First-principles data

We ran r2SCAN, of the electrons alone, at long wavelengths on Na$_2$LiTaS$_4$ (space group No. 121) and found that its refr. index is 2.162 and its birefringence Δn is 0.059.